Simulation summary

[transition-state theory on r²SCAN+rVV10 (no better than guessing on published processes)] TiSi2(001) (C54, bare) vs. HfO2 (amorphous, 6.7 OH/nm²), initial uptake of MoO2Cl2 after the inhibitor butanethiol (100 Pa; a layer with a one-molecule gap in each cell wherever it stays), 10 Pa precursor partial pressure (remark: this method missed its lab check on sticking probabilities; first steps on ideal surfaces, not a film's selectivity; one patch of a glass that a learned potential made; the slab has a lower form; this approach missed its lab check on selectivity; uptake on TiSi2(001) is rough): log₁₀ of the uptake selectivity ratio, TiSi2(001) over HfO2, at 250 °C = 0.0